Simulation summary

Compound & Symmetry & System & Functional & Result & measured \\
\hline
Zr$_5$Ge$_3$ & P6$_3$/mcm, hexagonal & +2% uniaxial strain along [0001] & PBEsol & unit cell dimension a 7.992 Å; length of lattice vector c 5.663 Å; ρ 7.146 g/cc; average nearest-neighbor distance 2.758 Å; shortest center-to-vertex distance in the Ge coordination polyhedron 2.733 Å; longest Ge bond length in the first coordination shell 3.342 Å & unstrained Zr5Ge3 (Mn5Si3 type, P63/mcm): a = 7.99 Å (at 31.2% Ge), density 7.29 g/cm³ (x-ray density) \\
Ga$_3$P$_2$As & P3m1, trigonal & - & LDA+SOC & hole conductivity effective mass (directional harmonic mean) 0.151 m0 & - \\